* a-InGaZnO<sub>4</sub>, In atom (with a share of the trapped electrons; neighbours O at 2.16, 2.23, 2.32 and 2.39 Å; nearest metal Ga at 3.30 Å; 3.45 Å from the defect) at interstitial H (charge -1; as a hydroxyl; nearest metals Ga at 2.4 Å, Ga at 2.5 Å, Ga at 2.7 Å, In at 2.8 Å and Ga at 2.9 Å): DFT-r2SCAN (remark: such values missed their lab check, which had only other elements; a learned potential made the glass; it may ionize in a larger cell; metals trap two of the electrons, and in HSE06 such forms are almost never as stable as charge +1) quadrupole coupling constant C_Q of ¹¹⁵In -216 MHz, EFG asymmetry parameter η 0.21